First-principles data

* Hg4PbSeTe4 (Imm2, #44): r2SCAN-L ΔEf -0.2 eV/atom